formula  symmetry  case  theory  remark  highest-frequency Γ mode without LO–TO splitting [cm-1]
Nb2SnO6  #15  uniaxial [100] strain of -2.4%  r2SCAN  without LO-TO splitting  893
CdHg3Se3Te  R3m  -  PET-MAD-S 1.6 (machine-learned potential)  without LO-TO splitting  169
RbK4AgSb2  R-3m  -  SevenNet-0+D3(BJ) (machine-learned potential)  without LO-TO splitting  188
Pd2Pt2Al  C2/m  -  EAM (force field)  without LO-TO splitting  292
AgSn2  Fm-3m  +1.6% biaxial strain in the (111) plane, other dimensions held  HSEsol  without LO-TO splitting  116
InAl3P2Sb2  C2  -  PBEsol  without LO-TO splitting  421
MoHfS3Te  #156  keeping the TiMoS3Te lattice  r²SCAN+rVV10  without LO-TO splitting  406
CuAuZr  #187  -  MACE-MPA-0 (machine-learned potential)  without LO-TO splitting  204